Simulation summary

formula, symmetry, case, method, remark, result
Sn-substituted 3C-SiC (F-43m) at a doping level of 3.0×10²¹ atoms/cm³ (6.25% of C lattice positions), -, "neutral dopants in a periodic supercell, undoped r2SCAN lattice parameters, without SOC", LAK on r²SCAN geometries, not checked against measurements, calculated band gap of the pristine host 2.134 eV; calculated gap between occupied and unoccupied bands of the doped supercell at the sampled k-points 0.008 eV
B adatom layer on the (111) face of nickel, -, 0.85 nm² of surface per periodic cell, rev-vdW-DF2, not checked against measurements; the surface itself rearranges, mean energy of formation per adsorbate from BH3(g) and H2(g) at 7.1 per nm² -1.42 eV
otherwise hydrogen-terminated Si(001) 2x1 surface, -, "reaction GaCl3(g) → GaCl2* + Cl* (dissociative adsorption; GaCl2 goes to the Ge atom and Cl to the Si atom) at the two atoms of one dimer (bare Si and bare Ge), cell cross-section 2.36 nm² parallel to the surface", r²SCAN+rVV10, this method missed its lab check on barriers; a lower path may exist; no saddle was found, energy barrier measured from the start of the path 0.00 eV
zincblende GaN with 12.5% Si and 4.17% charge-compensating vacancies on the cation sublattice, -, "0 GPa, Ga40Si6N48 quasirandom supercell, single configuration", DFT (PBEsol), the same calculation in HSE06 missed its lab check, calculated band gap (counting any defect levels) 1.13 eV
amorphous Al2O3 with 7.2 OH/nm², -, "reaction O-H* + APTES → O-Si(OEt)2(C3H8N)* + EtOH (APTES = (3-aminopropyl)triethoxysilane), cell footprint 1.11 nm²", optB88-vdW//r²SCAN+rVV10, not checked against measurements; one patch of a glass that a learned potential made; the slab has a lower form, "reaction energy with the products still adsorbed, referenced to the separated reactants -2.97 eV; energy of the separated products relative to the separated reactants -1.83 eV; ΔEr for non-interacting reactants going to non-interacting products, with the surface annealed -2.10 eV; by-product desorption energy 1.14 eV"
the gas-phase reaction [Zr(iPr)4]2 → 2 Zr(iPr)4, -, -, r²SCAN-D4//PBE0-D3(BJ), not checked against measurements; the dimer is a loose pair, heat of dissociation at 298 K 26.4 kJ mol⁻¹
amorphous In-Ga-Zn oxide (In:Ga:Zn = 3:1:2), -, "In atom (bonded to 6 O; 3.81 Å from the defect) at interstitial H (charge -1; as a hydroxyl; nearest metals In at 2.6 Å, In at 2.6 Å, Ga at 2.7 Å, Zn at 2.8 Å and In at 3.1 Å)", DFT (r2SCAN), "such values missed their lab check, which had only other elements; a learned potential made the glass; it may ionize in a larger cell; metals trap two of the electrons, and in HSE06 such forms are almost never as stable as charge +1", C_Q(¹¹⁵In) 270 MHz; EFG asymmetry parameter η 0.85
amorphous TiO2 with 4.1 OH/nm², -, "reaction O-H* + Ru(tmm)(CO)3 → O-Ru(CO)3(tmm·H)* (Ru(tmm)(CO)3 = tricarbonyl(trimethylenemethane)ruthenium) at a full inhibitor layer of 3-hexyne (bound by hexyne + H* → C6H11*; 2.7 per nm²), less one molecule per cell,, 1.46 nm² slab cell, gas phase at 10 Pa", transition-state theory on ωB97M-V//r²SCAN+rVV10, not checked against measurements; its electronic state is in doubt; one patch of a glass that a learned potential made; with estimated vibrations, "Arrhenius activation energy of the reaction from the adsorbed state at 250 °C 1.32 eV; log10 k_fwd (k_fwd in s⁻¹, adsorbed reactant) at 250 °C -0.6; log10(k_rev/s⁻¹) at 250 °C -0.6; log10 of the site-normalized forward reaction rate in s⁻¹ at 250 °C, treating the reaction as irreversible -7.5"
"tetragonal (P42/nmc) ZrO2 co-doped with La on 6.25% and Ga on 6.25% of the cation sites, with compensating vacancies on 3.12% of the O sites", -, "0 GPa, Zr28La2Ga2O62 quasirandom supercell, single configuration", DFT (r2SCAN), the same calculation in r2SCAN+rVV10 missed its lab check; the polar phase is strongly distorted, ΔE relative to the polar Pca2_1 phase -30.0 meV per formula unit
"non-polar orthorhombic (Pbcn) HfO2 with Al on 6.25% of the cation sites, Ce on 3.12% of the cation sites and compensating vacancies on 1.56% of the O sites", -, "stress-free, one quasi-random Hf29Al2CeO63 cell", DFT (PBEsol), not checked against measurements, calculated band gap (counting any defect levels) 2.19 eV
amorphous SiO2 with 4.1 OH/nm², -, "band of the bend of OH bonded to Si (mixed with the Si-O stretch of OH bonded to Si; motion of the slab's own bonds; the 2nd highest in wavenumber of 4 such; one mode per cell) at the reacting site before the step O-H* + Hf(NEtMe)4 → O-Hf(NEtMe)3* + HNEtMe, cell covering 1.5 square nanometres", r²SCAN+rVV10, "one small patch, and a learned potential made the glass", share of the assigned vibration in the band 43 %
dicobalt hexacarbonyl tert-butylacetylene adsorbed on β-Si3N4(0001) with 6.0 F and 6.0 NH per nm², -, "non-dissociative adsorption, θ = 0.67 nm⁻²", r²SCAN+rVV10, -, smallest interatomic distance between non-bonded adsorbate H and surface H atoms 2.09 Å; largest change in Co-C bond length on adsorption 0.012 Å
gas-phase dissociation IrCp(NMe3)⁻ (rearranged) → Ir(NMe3)⁻ (as loosely held pieces) + Cp, -, -, ωB97M-V//ωB97X-D3(BJ), not checked against measurements, fragmentation energy at 0 K 3.12 eV
elementary step COH* → OH* + C* on TiN(100) with mixed N/Ti termination, -, -, harmonic transition-state theory on optB88-vdW//rev-vdW-DF2, the same calculation in rev-vdW-DF2 missed its lab check on barriers, "log10(k1/s⁻¹), forward step, T = 200 °C 10.3; log10(k1/s⁻¹), forward step, T = 300 °C 10.8; log10(k1/s⁻¹), forward step, T = 400 °C 11.1; log10 of the reverse reaction rate per site in s⁻¹ at unit coverages and 300 °C 2.6"
Lu-doped rocksalt GaN with 16.7% of the cation sites substituted, -, "0 GPa, Ga40Lu8N48 quasirandom supercell, single configuration", r²SCAN+rVV10, -, mean net Bader charge of Ga 1.71 e; mean net Bader charge of Lu 1.99 e; mean net Bader charge of N -1.75 e
α-AlF3(01-12) with one extra AlF3 formula unit, -, "ligand transfer F* + BCl3 → Cl* + BFCl2, which hands Cl to the added Al atom (originally bonded to 5 F; already with 2 Cl in place of as many F), simulation cell with a 1.92 nm² cross-section parallel to the surface", transition-state theory on RPBE//r²SCAN+rVV10, r2SCAN+rVV10 missed its lab check on barriers; a higher saddle may lie on the way; the barrier may be largely the molecule's release from another site, log10 of the rate per empty site in s⁻¹ for gas-phase reactant at 1 Torr crossing the barrier at 150 °C -15.0; log10 of the rate per empty site in s⁻¹ for gas-phase reactant at 1 Torr crossing the barrier at 250 °C -11.9; log10 of the rate per empty site in s⁻¹ for gas-phase reactant at 1 Torr crossing the barrier at 350 °C -9.8
clean Mo(110) surface, -, "surface Mo atom (bonded to 10 Mo, and to N of the adsorbate; 0.1 Å above the adsorbate-free surface's top heavy atom) beside intact adsorbed BuNH2, at a coverage of 0.89/nm²", RPBE ΔSCF on r²SCAN+rVV10 geometries, "its lab check passed, but had no case like this", BE(Mo 3d5/2) relative to the Fermi edge with single-line experimental calibration 227.81 eV; EB(Mo 3d5/2) − EB(substrate Mo 3d5/2) -0.09 eV
dissociation step *Co(CH2CHCH)(CO)3 → *Co(CO)3 + *CH2CHCH on the (0001) facet of Co, -, -, harmonic transition-state theory on optB88-vdW//rev-vdW-DF2, the same calculation in rev-vdW-DF2 missed its lab check on barriers; a ligand is bound by another atom than usual; the saddle is mainly another motion than the bond's breaking, log10 of the reverse reaction rate per site in s⁻¹ at unit coverages and 300 °C 9.7
monoclinic ZrO2, P21/c, "C on O's site next to Si on Zr's site, charge +2, at a 3-fold site of O, C1 symmetry, atom: the defect's C, with 2 O, 1 Si and 1 Zr as neighbours", DFT (r2SCAN), -, highest local vibrational mode (LVM) frequency with only this atom allowed to move 903 1/cm; middle principal Einstein frequency of the atom with the rest of the lattice held fixed 715 1/cm; lowest principal Einstein frequency of the atom with the rest of the lattice held fixed 604 1/cm
gas-phase dissociation SiI(NMe2) → Si(NMe2) + I, -, -, B2GP-PLYP-D3(BJ)//ωB97X-D3(BJ), not checked against measurements, bond dissociation energy at 0 K 3.01 eV
amorphous Ga-Zn oxide (Ga:Zn = 1:1), -, "O atom (bonded to 4 Zn at 1.90 to 2.08 Å), defect-free, quenched sample 1", DFT (r2SCAN), such values missed their lab check; a learned potential made the glass, ¹⁷O quadrupole coupling constant (C_Q) 1.71 MHz; EFG asymmetry parameter η 0.86
gas-phase dissociative electron attachment e⁻ + CHF2CF2CH2F → CH2FCF2⁻ (as loosely held pieces) + CHF2, -, "parent molecule: 1,1,2,2,3-pentafluoropropane", PBE0-D3(BJ)//ωB97X-D3(BJ), not checked against measurements, 0 K thermochemical threshold energy 1.69 eV
"Si(100)-(2×1), with one Cl on each dimer atom", -, "reaction SiH3Cl → SiH3* + Cl* (opening one of the surface's Si-Si bonds), 1.18 nm² cell", optB88-vdW//r²SCAN+rVV10, r2SCAN+rVV10 missed its lab check on barriers, activation barrier from the adsorbed state 2.82 eV; transition-state energy referenced to the reactants at infinite separation 2.55 eV
beta-Ga2O3, C2/m, "Fe on Ga's site, octahedral Ga site, neutral, 5 unpaired electrons", DFT (PBEsol), -, Fe–O distance to the 2 nearest O neighbors 1.94 Å; stretching force constant between iron and each of its 2 nearest oxygen atoms 6.4 eV/Å²; d(Fe–O) for the 3rd nearest O atom 1.95 Å; Fe–O stretching force constant for the 3rd nearest O atom 5.6 eV/Å²; d(Fe–O) for the 4th nearest O atom 2.07 Å; bond-stretching force constant k between Fe and its 4th closest O atom 2.7 eV/Å²
CsCl-type RhMg, -, r2SCAN-optimized geometry, HSE06 + Boltzmann transport with a constant mean free path, the same calculation in r2SCAN missed its lab check, Hall carrier density at 295 K from the absolute value of the average Hall coefficient 6.50 ×10²² cm⁻³; Hall mobility per nm of mean free path at 295 K 1.22 cm2/V·s
the gas-phase dissociative ionization e⁻ + SnH3(OMe) → SnH2(OMe) + H⁺ + 2 e⁻, -, -, B2GP-PLYP-D3(BJ)//ωB97X-D3(BJ), not checked against measurements, 0 K thermochemical threshold energy 16.64 eV
bixbyite indium sesquioxide, Ia-3, "Mg substitutional on In, most favourable atomic arrangement for each defect charge", hybrid DFT (HSE06), not checked against measurements, "relaxation volume in charge state -1 with the Fermi level at the valence band maximum -3.7 Å³; relaxation volume in charge state -1 with the Fermi level at the conduction band minimum -9.7 Å³; biaxial strain coefficient of the formation energy ((001) plane, tensile strain positive) in charge state -1, Fermi energy at the valence-band maximum 41 meV/%; dE_f/dε for uniaxial stress ∥ [110] (ε > 0 in tension, q = -1, EF = E_VBM, min. over orientations) 11 meV/%; upper limit over orientations of the formation energy vs. tensile strain slope, uniaxial stress along [110], charge -1, Fermi energy at the valence band edge 16 meV/%"
"In-Ga-Zn oxide (amorphous, 4:1:1 metal atomic ratio)", -, "O atom (bonded to 3 In and 1 Zn; 3.50 Å from the defect) at an O vacancy (charge 0; the missing O was bonded to 1 In and 2 Ga; nearest metals Ga at 1.4 Å, In at 1.9 Å, Ga at 2.0 Å, In at 3.5 Å and In at 3.6 Å)", DFT (r2SCAN), not checked against measurements; a learned potential made the glass; with the core hole its sign may differ, initial-state O 1s binding energy relative to the average for oxygen in the defect-free film 0.87 eV; initial-state O 1s core-level binding energy shift relative to the same atom in the defect-free structure -0.03 eV
the aqueous oxidation of the Si-H bond of Si(SiH3)F2-H (a cluster model of silicon) by H2O2, -, "3 further explicit waters, etchant at 1 mol/L, multistep oxidation", PBE0-D3(BJ)/SMD//B3LYP-D4, this method missed its lab check; the change with temperature is unreliable, log10 of the per-bond transition state theory rate in s⁻¹ at 80 °C in 1 M etchant 0.3
reaction Hf(SH)4(g) → Hf(SH)3(g) + SH(g), -, -, PBE0-D3(BJ)//ωB97X-D3(BJ), not checked against measurements, bond dissociation energy at 0 K 4.11 eV
Ce-doped polar orthorhombic HfO2 (Pca2₁) with Ce on 25% of cation sites, -, "stress-free, one Hf24Ce8O64 SQS, homogeneous ferroelectric reversal along the tetragonal-mediated path", HSE06 on r²SCAN+rVV10 geometries, not checked against measurements; the tetragonal structure is distorted, barrier height for polarization switching 25.4 meV per formula unit
"InGaZnO4 (amorphous, quench rate = 270 K/ps)", -, "In atom (bonded to 5 O at 2.09 to 2.23 Å), pristine structure from quench run 3", r²SCAN with semicore states, "such values missed their lab check, which had only other elements; a learned potential made the glass", C_Q(¹¹⁵In) 251 MHz